B3LYP-D4/C-PCM with 12 explicit outer waters predicts that aqueous [B(OH)4]⁻ (tetrahedral, singlet) has a mean boron–oxygen distance for coordinated OH⁻ of 1.480 Å, an avg. no. of H-bonds donated to outer H₂O of 3.3 and a mean number of hydrogen bonds donated to the solute by outer-shell water molecules of 6.7.